Compound & Space group & System & measured & Method & Remark & Result \\
\hline
Al₂BP₂As(112̄0) surface & P3m1, No. 156 & 9.2 Å film & - & DFT-r2SCAN & - & VBM depth below vacuum 5.33 eV \\
ordered NbGa₁.₅Al₁.₅ & P4̄m2, No. 115 & Zr substituting for Nb, 1 in 8 & - & DFT-HSE06 & doubtful: it includes the strain energy of another functional's geometry & energy of substitution -0.16 eV \\
ZrMo₂SiC₄(112̄0) surface & P3m1, No. 156 & 6.8 Å film & - & DFT-PBEsol & - & vacuum work function 4.08 eV \\
Ba₂CuZnO₄ & P4/mmm, No. 123 & neutral interstitial H, 32-atom cell & - & vdW-DF2 & - & average DOS within approximately ±0.4 eV of the Fermi level 0.322 states/eV per atom \\
HfTaNb(100) surface & I4mm, No. 107 & 6.7 Å film & - & DFT-r2SCAN & - & mean NN distance 2.757 Å; distance between the top and bottom atomic planes of the slab 4.904 Å; min. internuclear distance 2.656 Å \\
Zr₃S₂Se₄ & C2/m, No. 12 & - & - & r2SCAN+D3(BJ) & - & orientationally averaged effective hole mass (harmonic average) 0.502 m_e \\
Ti₃SiO₈ & Pm, No. 6 & neutral vacant Ti site (site 1 of 3), 24-atom cell, from the pure elements & - & DFT-PBEsol & - & E_f 14.71 eV \\
Sc2VAsO8 & I-4m2 & - & - & DFT-HSE06 & - & cell parameter a 6.765 Å; unit-cell parameter c 6.119 Å; mass per unit volume 4.078 g/cm^3; mean NN distance 1.766 Å; average distance between Sc and its 8 nearest neighbours 2.241 Å \\
Sc2PdAg & Fm-3m & neutral Sc-on-Pd antisite, 32-atom cell & - & r2SCAN+SOC & - & average DOS within approximately ±0.4 eV of the Fermi level 0.800 states/eV per atom \\
BaZn2Bi2 & I4/mmm & (100) surface, 10.0 Å film & - & BLYP & - & vacuum work function 3.15 eV \\
Mg₂Pt(101) surface & I4/mcm, No. 140 & 18.9 Å film & - & DFT-r2SCAN & - & surface formation energy 1.22 J m-2 \\
GaO & Immm & - & - & DFT-r2SCAN & - & formation energy -1.70 eV per atom \\
Ag₂AsS₃(010) surface & Imm2, No. 44 & 22.8 Å film & - & DFT-PBEsol & - & computed Eg 0.00 eV \\
CdSrCa₃O₅ & Cm, No. 8 & - & - & PBEsol+D3 & doubtful: it includes the strain energy of another functional's geometry & formation energy -2.79 eV per atom \\
InPO₄ & I4̄, No. 82 & neutral vacant P site, 30-atom cell & undoped InPO4 (Cmcm): band gap = 3.8 eV & DFT-HSE06 & doubtful & computed widest gap in the density of states around EF 2.165 eV \\
Sc₂N & - & (001)-cut slab, about 7 Å thick, with Ti for the outermost Sc & - & DFT-PBEsol & - & mean NN distance 2.198 Å; thickness excluding van der Waals radii 4.638 Å; substituent–host nearest-neighbor distance in the film 2.223 Å \\
TaPt2Al5 & Fmmm & - & - & DFT-HSE06 & - & computed Eg 0.00 eV \\
La₂WN₄(001) surface & Fddd, No. 70 & 9.8 Å film & - & PET-MAD-S 1.6+D3(BJ) (machine-learned potential) & - & surface formation energy 1.26 J m-2 \\
Ti₆FeIn₂ & P6̄2m, No. 189 & neutral interstitial Ti, 27-atom cell, from the pure elements & - & SevenNet-0 (machine-learned potential) & - & E_f 1.44 eV \\
MoPd₃(112̄0) surface & R3̄m, No. 166 & 5.5 Å film & - & DFT-r2SCAN & - & surface formation energy 1.88 J m-2 \\
spinel Mg₂SiO₄ & - & As substituting for Si, 1 in 8 & - & DFT-PBEsol & - & energy of substitution 6.04 eV \\
MgCd4Se5 & I-4 & (100) surface, 9.6 Å film & - & r2SCAN+D3(BJ) & doubtful: it includes the strain energy of another functional's geometry & surface formation energy 0.80 J m-2 \\
Zn3Si3WO12 & R3 & - & - & optB88-vdW & - & computed widest gap in the density of states around EF 3.712 eV; computed electronic gap between occupied and empty levels 3.712 eV \\
NbN & P6̄2m, No. 189 & - & - & DFT (LDA) & - & average DOS within approximately ±0.4 eV of the Fermi level 0.171 states/eV per atom \\